DFT results

[hybrid DFT (HSE06)] CaAu2In2 (space group I4/mmm), (100) surface, 6.5 Å film: computed Eg = 0.00 eV
[BEEF-vdW] La2Cu2AsP (space group C2/m): computed Eg = 0.00 eV
[DFT (r2SCAN)] Ga2 Ru3 V3(11-20) (space group R3m, rhombohedral), 10.5 Å thick film: computed Eg = 0.00 eV
[hybrid DFT (HSE06)] As3 Sb1 Sn2 Zn2 (space group P1, triclinic): computed Eg = 0.50 eV
[hybrid DFT (HSE06)] Ga2 Rh2 Y1, thin film exposing the (100) face, ≈8-Å-thick layer, indices in the ordered crystal's lattice basis: computed Eg = 0.00 eV
[hybrid DFT (HSE06)] La2Pd3Zn6 (space group P-62m), (10-10) surface, 6.6 Å film: computed Eg = 0.00 eV
[hybrid DFT (HSE06)] Al1 Co1 La2 O6(11-20) (space group R-3, rhombohedral), 5.4 Å thick film: computed Eg = 2.72 eV
[optB86b-vdW] Sr2CaMg3, (110) film, about 9 Å thick (on the ordered crystal's own axes): computed Eg = 0.00 eV
[hybrid DFT (HSE06)] TaCoTe5 (space group Cmcm), sheet, 1 layer: computed Eg = 0.00 eV
[hybrid DFT (HSE06)] Al2 Co1 Hf1 Ir2 Ti2 (space group P-4m2, tetragonal): computed Eg = 0.00 eV
[HSEsol] Fe4 Rh5 Zn1(110) (space group P4/mmm, tetragonal), 4.2 Å thick film: computed Eg = 0.00 eV
[WC] Ag3 Cu7(110) (space group Pmmm, orthorhombic), 8.1 Å thick film: computed Eg = 0.00 eV
[hybrid DFT (HSE06)] GdCrO4 (space group I41/amd), (110) surface, 5.1 Å film (remark: doubtful): computed Eg = 2.36 eV
[DFT (r2SCAN)] Au5 Sc1, thin film exposing the (010) face, approximately 8 Å thick, with Cu on the outermost Au sites: computed Eg = 0.00 eV
[hybrid DFT (HSE06)] Cu1 Pd2 Zr1 (space group Pmmn, orthorhombic): computed Eg = 0.00 eV
[HISS+SOC] Hg1 S2 Tl4(100) (space group P-1, triclinic), 11.6 Å thick film: computed Eg = 1.68 eV
[WC] Al2 Ca1 Pt1, thin film exposing the (11-20) face, ~9 Å thick, indexed on the ordered crystal's axes, outermost Al replaced by In: computed Eg = 0.00 eV
[PBEsol+SOC] rhombohedral polonium(0001), 12.6 Å thick film: computed Eg = 0.00 eV; vs observed: bulk Po (β, simple rhombohedral, R-3m): band gap = 0 eV (metallic, no gap)
[MS0] TiZn3 (space group P63/mmc), (0001) surface, 4.3 Å film: computed Eg = 0.00 eV
[DFT-PBEsol] Cu1 Ga1 N1 Sr1(100) (space group P4/nmm, tetragonal), 11.2 Å thick film: computed Eg = 0.00 eV
[hybrid DFT (HSE06)] F3 Li2 Rb1(100) (space group Immm, orthorhombic), 5.8 Å thick film: computed Eg = 7.38 eV
[DFT-PBEsol] P1 S2 Sc4 Si1, thin film exposing the (100) face, approximately 10 Å thick, with In on the outermost Sc sites: computed Eg = 0.00 eV
[evGW@r2SCAN] S1 Sb6 Se6 Te2 (space group Cm, monoclinic): computed Eg = 0.46 eV
[DFT-PBEsol] Cu3Al (space group P3m1): computed Eg = 0.00 eV